Calculated properties

| Formula | Space group | Case | Theory | Remark | Result |
|---|---|---|---|---|---|
| Pd5AuCu8 | Amm2 | at 2.5 GPa | r²SCAN | - | distance from copper to the furthest atom in its first coordination sphere 2.843 Å; ΔV/V<sub>0</sub> -1.401 % |
| orthorhombic HgCu<sub>2</sub>GeSe<sub>2</sub>Te<sub>2</sub> | Amm2 | uniaxial strain ∥ [100]: +3.6% | r²SCAN | - | distance from copper to the furthest atom in its first coordination sphere 2.602 Å; mean lateral strain ε<sub>lat</sub> -1.190 % |
| monoclinic ZnCu<sub>2</sub>SiS<sub>4</sub> | Pc | uniaxial strain ∥ [100]: -1.5% | HSE | - | distance from copper to the furthest atom in its first coordination sphere 2.372 Å |
| monoclinic ordered Hf<sub>2.5</sub>Zr<sub>1.5</sub>PtCu | Cm | at 4.5 GPa | r²SCAN | - | distance from copper to the furthest atom in its first coordination sphere 3.229 Å; ΔV/V<sub>0</sub> -3.006 % |
| orthorhombic Cu<sub>2</sub>SrO<sub>3</sub> | Pmmn | uniaxial strain ∥ [001]: -1% | GGA-PBEsol | - | distance from copper to the furthest atom in its first coordination sphere 1.963 Å; mean lateral strain ε<sub>lat</sub> 0.084 % |
| monoclinic HgCu<sub>2</sub>GeSe<sub>3</sub>Te | Cm | uniaxial strain ∥ [010]: +3.6% | r²SCAN | - | distance from copper to the furthest atom in its first coordination sphere 2.578 Å; mean lateral strain ε<sub>lat</sub> -1.192 % |
| monoclinic ordered InCuHfSe<sub>2.5</sub>S<sub>0.5</sub> | Pm | uniaxial strain ∥ [100]: -1.5% | r²SCAN | - | distance from copper to the furthest atom in its first coordination sphere 2.683 Å; mean lateral strain ε<sub>lat</sub> 0.498 % |
| Ir3Fe3Cu2 | Cmmm | -2.4% biaxial strain in the (001) plane | GGA-PBEsol | - | distance from copper to the furthest atom in its first coordination sphere 2.651 Å; ε<sub>⊥</sub> (normal to the (001) plane) 2.731 % |
| orthorhombic HgCu<sub>2</sub>SiO<sub>4</sub> | Pmn2<sub>1</sub> | uniaxial strain ∥ [010]: -1.5% | r²SCAN | - | distance from copper to the furthest atom in its first coordination sphere 2.188 Å; mean lateral strain ε<sub>lat</sub> 0.420 % |
| monoclinic Cu<sub>3</sub>Ag<sub>5</sub> | P2/m | ε<sub>biax</sub> = -0.8% in the (001) plane | r²SCAN | - | distance from copper to the furthest atom in its first coordination sphere 3.074 Å; ε<sub>⊥</sub> (normal to the (001) plane) 0.995 % |
| triclinic ZnCu<sub>2</sub>GeS<sub>3</sub>Te | P1 | at 6 GPa | HSE | - | distance from copper to the furthest atom in its first coordination sphere 2.544 Å; ΔV/V<sub>0</sub> -7.509 % |
| orthorhombic Au<sub>2</sub>Cu<sub>3</sub>Pd<sub>3</sub> | Cmmm | ε<sub>biax</sub> = +2% in the (001) plane | r²SCAN | - | distance from copper to the furthest atom in its first coordination sphere 2.818 Å; ε<sub>⊥</sub> (normal to the (001) plane) -2.990 % |
| monoclinic Sn<sub>2</sub>Ni<sub>3</sub>Cu<sub>3</sub> | Pm | ε<sub>biax</sub> = -2.4% in the (010) plane | r²SCAN | - | distance from copper to the furthest atom in its first coordination sphere 2.723 Å; ε<sub>⊥</sub> (normal to the (010) plane) 2.200 % |
| monoclinic ZnCu<sub>2</sub>GeS<sub>2</sub>Te<sub>2</sub> | C2 | ε<sub>biax</sub> = +2.4% in the (001) plane | HSE | - | distance from copper to the furthest atom in its first coordination sphere 2.365 Å; ε<sub>⊥</sub> (normal to the (001) plane) -2.222 % |
| orthorhombic Sn<sub>3</sub>CuAgAu<sub>7</sub> | Imm2 | uniaxial strain ∥ [010]: +1.2% | r²SCAN | - | distance from copper to the furthest atom in its first coordination sphere 2.999 Å; mean lateral strain ε<sub>lat</sub> -0.486 % |
| monoclinic Al<sub>3</sub>Cu<sub>6</sub>Eu<sub>2</sub>Ba | C2/m | ε<sub>biax</sub> = +1.2% in the (010) plane | GGA-PBEsol | - | distance from copper to the furthest atom in its first coordination sphere 2.659 Å; ε<sub>⊥</sub> (normal to the (010) plane) -0.523 % |
| triclinic Cu<sub>13</sub>Pd<sub>2</sub> | P-1 | ε<sub>biax</sub> = -1.5% in the (001) plane | r²SCAN | - | distance from copper to the furthest atom in its first coordination sphere 2.657 Å; ε<sub>⊥</sub> (normal to the (001) plane) 2.002 % |
| Cu2Se3 | Cmcm | +0.8% biaxial strain in the (010) plane | r²SCAN+rVV10 | - | distance from copper to the furthest atom in its first coordination sphere 2.662 Å; ε<sub>⊥</sub> (normal to the (010) plane) -0.917 % |
| orthorhombic CuNiRu | Imm2 | - | r²SCAN | - | distance from copper to the furthest atom in its first coordination sphere 2.622 Å |
| monoclinic Al<sub>9</sub>Ag<sub>2</sub>Cu<sub>4</sub> | C2/m | uniaxial strain ∥ [010]: +0.75% | r²SCAN | - | distance from copper to the furthest atom in its first coordination sphere 2.947 Å; mean lateral strain ε<sub>lat</sub> -0.254 % |
| monoclinic Cu<sub>2</sub>SiSe<sub>3</sub> | Cc | ε<sub>biax</sub> = -2.4% in the (010) plane | r²SCAN | - | distance from copper to the furthest atom in its first coordination sphere 2.417 Å; ε<sub>⊥</sub> (normal to the (010) plane) 1.895 % |
| monoclinic V<sub>3</sub>CuO<sub>8</sub> | C2/m | ε<sub>biax</sub> = +0.5% in the (010) plane | r²SCAN | doubtful | distance from copper to the furthest atom in its first coordination sphere 1.889 Å; ε<sub>⊥</sub> (normal to the (010) plane) -0.284 % |
| Ti2W10Al3Cu | Fmm2 | +1.5% biaxial strain in the (001) plane | r²SCAN | - | distance from copper to the furthest atom in its first coordination sphere 2.812 Å; ε<sub>⊥</sub> (normal to the (001) plane) -0.896 % |
| orthorhombic Al<sub>8</sub>Cu<sub>4</sub>Rh<sub>3</sub>Co | Imm2 | - | r²SCAN | - | distance from copper to the furthest atom in its first coordination sphere 2.892 Å |